Calculated properties

Compound	Symmetry	Theory	Modulus of the hydrogen nuclear quadrupole coupling e²Qq/h [MHz]	Highest H NQR frequency [MHz]
Ba8Sb4H2O	No. 139	r²SCAN+rVV10	0.0035	0.0026